DFT results

| Formula | Symmetry | Case | Functional | EA [eV] |
|---|---|---|---|---|
| half-Heusler HfPdSn(100) surface | - | outermost layer a half-occupied layer of Pd, subsurface HfSn, from the bulk band edges | r²SCAN | 3.81 |
| BaSrAuAs | F-43m | (331) surface, ending in half a plane of Au over Ba, from the bulk band edges | HSE06 | 2.30 |
| LaRhS<sub>3</sub>(101) surface | #62 | outermost layer S, subsurface La, from the bulk band edges | r²SCAN | 4.47 |
| KBi2CuS4 | Cmc21 | (110) surface, ending in S over Bi, from the bulk band edges | r²SCAN | 3.47 |